Zr3Rh2PdZn2Al [Amm2, No. 38] by r2SCAN => average Bader volume of Zr 14.1 Å^3, average Bader volume of Rh 23.6 Å^3, average Bader volume of Pd 22.9 Å^3, average Bader volume of Zn 15.4 Å^3, average Bader volume of Al 9.9 Å^3
Zr2Cu2Ga [Immm] by r2SCAN => average Bader volume of Zr 16.1 Å^3, average Bader volume of Cu 16.8 Å^3, average Bader volume of Ga 18.3 Å^3
Y2Pd4InSi3 [P-4m2, No. 115] by r2SCAN => average Bader volume of Y 15.6 Å^3, average Bader volume of Pd 20.8 Å^3, average Bader volume of In 18.1 Å^3, average Bader volume of Si 16.1 Å^3
RbKTe5 [Cm, No. 8] by r2SCAN+rVV10 => average Bader volume of Rb 28.4 Å^3, average Bader volume of K 23.3 Å^3, average Bader volume of Te 42.4 Å^3
Tl2SmP2S7 [C2/c] by r2SCAN+rVV10 => average Bader volume of Tl 31.5 Å^3, average Bader volume of Sm 17.7 Å^3, average Bader volume of P 9.9 Å^3, average Bader volume of S 28.3 Å^3
FrCl3 [Pnma, No. 62] by r2SCAN+rVV10 => average Bader volume of Fr 41.3 Å^3, average Bader volume of Cl 30.8 Å^3
Pd5Te8Se2 [Cm] by r2SCAN+rVV10 => average Bader volume of Pd 17.8 Å^3, average Bader volume of Te 27.0 Å^3, average Bader volume of Se 23.8 Å^3
C14H8Cl5O3PS [P-1] by r2SCAN+rVV10 => average Bader volume of C 9.9 Å^3, average Bader volume of H 6.6 Å^3, average Bader volume of P 4.7 Å^3, average Bader volume of O 14.3 Å^3, average Bader volume of S 34.9 Å^3, average Bader volume of Cl 29.9 Å^3
Zr2Ag [P4/nmm, No. 129] by r2SCAN => average Bader volume of Zr 21.1 Å^3, average Bader volume of Ag 20.8 Å^3
Y4C2TeSe [P-6m2] by r2SCAN => average Bader volume of Y 14.9 Å^3, average Bader volume of C 22.2 Å^3, average Bader volume of Te 35.9 Å^3, average Bader volume of Se 30.8 Å^3
ZrIn5 [Cm, No. 8] by r2SCAN => average Bader volume of Zr 18.9 Å^3, average Bader volume of In 25.2 Å^3
C11H9F3N4O2 [P-1, No. 2] by r2SCAN+rVV10 => average Bader volume of C 9.1 Å^3, average Bader volume of H 5.4 Å^3, average Bader volume of O 14.7 Å^3, average Bader volume of N 11.5 Å^3, average Bader volume of F 15.8 Å^3
NiPt3Ga [Cmcm, No. 63] by r2SCAN => average Bader volume of Ni 10.0 Å^3, average Bader volume of Pt 16.8 Å^3, average Bader volume of Ga 10.0 Å^3
GaCrF6 [R-3, No. 148] by r2SCAN+U => average Bader volume of Ga 6.4 Å^3, average Bader volume of Cr 7.5 Å^3, average Bader volume of F 13.2 Å^3
Mg(H2PO4)2·2H2O [P21/c, No. 14] by r2SCAN+rVV10 => average Bader volume of Mg 4.7 Å^3, average Bader volume of H 1.4 Å^3, average Bader volume of P 2.8 Å^3, average Bader volume of O 16.1 Å^3
Sm2MgGe2 [P4/mbm] by r2SCAN => average Bader volume of Sm 21.2 Å^3, average Bader volume of Mg 13.5 Å^3, average Bader volume of Ge 30.9 Å^3
C13H13NO4 [C2, No. 5] by r2SCAN+rVV10 => average Bader volume of C 9.9 Å^3, average Bader volume of H 6.6 Å^3, average Bader volume of O 16.3 Å^3, average Bader volume of N 6.5 Å^3
La4N2Te3 [Pnma, No. 62] by r2SCAN+rVV10 => average Bader volume of La 22.9 Å^3, average Bader volume of N 17.0 Å^3, average Bader volume of Te 43.8 Å^3
LaScGa [Cmcm] by r2SCAN => average Bader volume of La 28.6 Å^3, average Bader volume of Sc 17.5 Å^3, average Bader volume of Ga 35.5 Å^3
TiCoIn [P-62m] by r2SCAN => average Bader volume of Ti 11.3 Å^3, average Bader volume of Co 16.8 Å^3, average Bader volume of In 19.1 Å^3
CaPd6Si4 [P-6m2] by r2SCAN => average Bader volume of Ca 12.6 Å^3, average Bader volume of Pd 17.3 Å^3, average Bader volume of Si 13.0 Å^3
Ti4CBi2N [P-3m1, No. 164] by r2SCAN => average Bader volume of Ti 10.2 Å^3, average Bader volume of C 14.8 Å^3, average Bader volume of Bi 28.3 Å^3, average Bader volume of N 12.8 Å^3
BaSi2O2N2 [Cmc21] by r2SCAN => average Bader volume of Ba 23.1 Å^3, average Bader volume of Si 3.0 Å^3, average Bader volume of O 15.8 Å^3, average Bader volume of N 16.0 Å^3
rock-salt GeS [Fm-3m] by r2SCAN => average Bader volume of Ge 16.4 Å^3, average Bader volume of S 22.9 Å^3